First-principles data

compound  space group  case  theory  result
KLiO  No. 64  sheared by +2.25% between the [100] and [010] axes  r²SCAN+D3(BJ)  lowest ω_opt(Γ) (< 0 if imaginary) 42.60 cm^-1; average high-frequency dielectric constant 2.844; mean long-wavelength refractive index 1.687
CuAuCdGeTe4  No. 82  using the CuAuCdSiTe4 cell parameters  DFT-PBEsol  lowest ω_opt(Γ) (< 0 if imaginary) 23.47 cm^-1
MgCd3Hg2S6  No. 156  +0.8% [11-20] uniaxial strain  SevenNet-l3i5+D3(BJ) (machine-learned potential)  lowest ω_opt(Γ) (< 0 if imaginary) 18.30 cm^-1
K2AgIrCl6  No. 164  -  DFT-r2SCAN  lowest ω_opt(Γ) (< 0 if imaginary) -28.64 cm^-1
V2Al3  No. 12  +1% [001] uniaxial strain  DFT-HSE06  lowest ω_opt(Γ) (< 0 if imaginary) 189.7 cm^-1
Ga4Al2AsSb5  No. 156  -  SevenNet-0 (machine-learned potential)  lowest ω_opt(Γ) (< 0 if imaginary) 26.44 cm^-1
CsCa2TaO5  Immm  on the lattice of RbCa2TaO5  r²SCAN+D3(BJ)-ATM  lowest ω_opt(Γ) (< 0 if imaginary) 91.23 cm^-1; average high-frequency dielectric constant 3.953; mean long-wavelength refractive index 1.988
CdLa3O  No. 221  +2% [110] uniaxial strain  AM05  lowest ω_opt(Γ) (< 0 if imaginary) 68.04 cm^-1
V2MoTe6  C2/m  -2.25% uniaxial strain along [010]  r²SCAN+D3(BJ)  lowest ω_opt(Γ) (< 0 if imaginary) 55.50 cm^-1
CuAgCdSnS2Te2  No. 5  -  rev-vdW-DF2  lowest ω_opt(Γ) (< 0 if imaginary) 25.50 cm^-1
Rb4SiCN4  C2/m  on the lattice of K4SiCN4  DFT-PBEsol  lowest ω_opt(Γ) (< 0 if imaginary) 29.68 cm^-1; average high-frequency dielectric constant 3.397; mean long-wavelength refractive index 1.843
Ga5P2As3  I-4m2  on the lattice of In5P2As3  GFN1-xTB (tight binding)  lowest ω_opt(Γ) (< 0 if imaginary) 49.73 cm^-1
Zn3Se2Te  No. 44  -  SevenNet-l3i5+D3(BJ) (machine-learned potential)  lowest ω_opt(Γ) (< 0 if imaginary) 48.63 cm^-1
K2HgSiSe4  I-42m  -  DFT-HSE06  lowest ω_opt(Γ) (< 0 if imaginary) 38.00 cm^-1
CsK3AuCl3  No. 221  (111) plane strained biaxially by -1.5%  DFT-r2SCAN  lowest ω_opt(Γ) (< 0 if imaginary) 21.55 cm^-1; average high-frequency dielectric constant 2.597; mean long-wavelength refractive index 1.611; optical anisotropy Δn (n_e − n_o) 0.003
Lu2IrNi3  R-3m  on the lattice of Sc2IrNi3  DFT-HSE06  lowest ω_opt(Γ) (< 0 if imaginary) 95.14 cm^-1